Simulation summary

TM gives NbNiGe in No. 216 a DOS within ~0.2 eV of EF of 0.908 states/eV per atom and a mean Fermi velocity ⟨vF⟩ of 3.075 10⁵ m/s.

r2SCAN+SOC predicts that Ca3Cu2 in No. 164 has a DOS within ~0.2 eV of EF of 0.892 states/eV per atom.

HSE06 hybrid DFT gives Zr3Pt2LiZn3 in No. 189 (at the lattice parameters of Zr3Pt2PdZn3) a DOS within ~0.2 eV of EF of 0.431 states/eV per atom.

mBEEF predicts that GeSi4C in Cm has a DOS within ~0.2 eV of EF of 0.035 states/eV per atom.

DFT-LDA gives MgInF6 in Fm-3m a DOS within ~0.2 eV of EF of 1.238 states/eV per atom, a GH of 21.98 GPa, an aggregate Young's modulus Y (VRH) of 60.10 GPa, a stiffness matrix element C11 of 180.3 GPa, a stiffness matrix element C12 of 22.86 GPa and a stiffness matrix element C44 of 5.70 GPa.

HSE06 hybrid DFT predicts that Nb2Ru in P-3m1 (at 4 GPa) has a DOS within ~0.2 eV of EF of 0.316 states/eV per atom.

MS2 gives In3N2As in No. 156 a DOS within ~0.2 eV of EF of 0.148 states/eV per atom.

r2SCAN meta-GGA predicts that Ga2AlP2As in No. 164 (pressure: 6 GPa) has a DOS within ~0.2 eV of EF of 0.372 states/eV per atom.

r2SCAN meta-GGA predicts that tungsten digermanide in No. 139 (ε_biax = +1% in the (001) plane) has a DOS within ~0.2 eV of EF of 0.196 states/eV per atom, a mean Fermi velocity ⟨vF⟩ of 4.510 10⁵ m/s, a strain energy of 3.855 meV/atom and an average in-plane stress (σxx + σyy)/2 (tensile > 0) of 4.110 GPa.

MS0 predicts that GeSn in No. 51 has a DOS within ~0.2 eV of EF of 0.073 states/eV per atom.

r2SCAN+rVV10 gives NbNi3 in No. 59 (-1% axial strain in the [010] direction) a DOS within ~0.2 eV of EF of 0.611 states/eV per atom, a strain energy of 1.186 meV/atom and a tension-positive uniaxial stress of -3.264 GPa.

DFT (PBEsol) predicts that tantalum digermanide in No. 139 (at the lattice parameters of MoGe2) has a DOS within ~0.2 eV of EF of 0.256 states/eV per atom, a mean Fermi velocity ⟨vF⟩ of 8.172 10⁵ m/s, a Drude ħω_p (rms average over x, y and z) of 5.882 eV, an in-plane Drude plasma frequency of 6.303 eV, an intraband plasma energy for polarisation parallel to the c axis of 4.932 eV and a direction-averaged ρλ of 13.22 10⁻¹⁶ Ω m².

DFT-LDA predicts that YRuIr in No. 74 (ε_biax = -3% in the (001) plane) has a DOS within ~0.2 eV of EF of 0.937 states/eV per atom.

DFT (PBEsol) gives Ti3Mo3AgCu in No. 146 a DOS within ~0.2 eV of EF of 1.067 states/eV per atom, a GH of 69.44 GPa, an aggregate Young's modulus Y (VRH) of 184.9 GPa, a stiffness matrix element C11 of 279.6 GPa, a stiffness matrix element C12 of 146.7 GPa and a stiffness matrix element C13 of 135.7 GPa.

DFT (PBEsol) predicts that Li2Cu in No. 139 has a DOS within ~0.2 eV of EF of 0.375 states/eV per atom, a mean Fermi velocity ⟨vF⟩ of 6.988 10⁵ m/s, a Drude ħω_p (rms average over x, y and z) of 7.229 eV, an in-plane Drude plasma frequency of 7.720 eV, an intraband plasma energy for polarisation parallel to the c axis of 6.132 eV and a direction-averaged ρλ of 8.265 10⁻¹⁶ Ω m².

DFT (PBEsol) predicts that Pt3Al in No. 221 (ε_biax = -0.8% in the (110) plane) has a DOS within ~0.2 eV of EF of 0.644 states/eV per atom, a mean Fermi velocity ⟨vF⟩ of 3.907 10⁵ m/s, a strain energy of 2.569 meV/atom and an average in-plane stress (σxx + σyy)/2 (tensile > 0) of -3.578 GPa.

r2SCAN+D3(BJ)-ATM gives WRuCu2 in No. 40 (remark: doubtful) a DOS within ~0.2 eV of EF of 0.630 states/eV per atom.

HSE03 gives rammelsbergite (NiAs2) in Pnnm a DOS within ~0.2 eV of EF of 0.310 states/eV per atom.

DFT-LDA predicts that NbVPd8 in No. 65 has a DOS within ~0.2 eV of EF of 1.115 states/eV per atom.

PBEsol+SOC gives hcp iridium (ε_biax = +3.6% in the (11-20) plane) a DOS within ~0.2 eV of EF of 1.254 states/eV per atom, a mean Fermi velocity ⟨vF⟩ of 4.622 10⁵ m/s, a strain energy of 75.91 meV/atom and an average in-plane stress (σxx + σyy)/2 (tensile > 0) of 22.56 GPa.

r2SCAN meta-GGA predicts that CaMg2Zn3 in No. 123 has a DOS within ~0.2 eV of EF of 0.358 states/eV per atom.

DFT-LDA predicts that Au5In in R32 has a DOS within ~0.2 eV of EF of 0.306 states/eV per atom.

r2SCAN meta-GGA predicts that Ca2La4Pb2ON in No. 139 (at the lattice parameters of Ca2La4Sn2ON) has a DOS within ~0.2 eV of EF of 0.640 states/eV per atom.

DFT-LDA predicts that Ni5Al3 in No. 65 (ε_biax = -1% in the (100) plane) has a DOS within ~0.2 eV of EF of 0.444 states/eV per atom, a strain energy of 1.337 meV/atom and an average in-plane stress (σxx + σyy)/2 (tensile > 0) of -2.099 GPa.

HSEsol predicts that Pt3Se4Te2 in P3m1 has a DOS within ~0.2 eV of EF of 0.221 states/eV per atom.

DFT-LDA predicts that SrMgCu2Zn2 in P-3m1 has a DOS within ~0.2 eV of EF of 0.441 states/eV per atom.

AM05 gives ScRu2Ga in No. 225 (at the lattice parameters of ScCu2Ga) a DOS within ~0.2 eV of EF of 1.142 states/eV per atom and a mean Fermi velocity ⟨vF⟩ of 3.356 10⁵ m/s.

v2-sregTM gives Hf2C in R-3m a DOS within ~0.2 eV of EF of 0.589 states/eV per atom and a mean Fermi velocity ⟨vF⟩ of 3.806 10⁵ m/s.

DFT (PBEsol) gives Li2ZrP2 in P-3m1 a DOS within ~0.2 eV of EF of 0.110 states/eV per atom, a GH of 49.79 GPa, an aggregate Young's modulus Y (VRH) of 120.7 GPa, a stiffness matrix element C11 of 145.4 GPa, a stiffness matrix element C12 of 39.93 GPa and a stiffness matrix element C13 of 37.57 GPa.

r2SCAN meta-GGA predicts that V4AuAlC2 in P-6m2 has a DOS within ~0.2 eV of EF of 0.496 states/eV per atom.

HSE06 hybrid DFT predicts that Cu2SnGeP4 in No. 82 has a DOS within ~0.2 eV of EF of 0.412 states/eV per atom.

rev-vdW-DF2 gives Ga2Al2N3P in No. 156 a DOS within ~0.2 eV of EF of 0.051 states/eV per atom.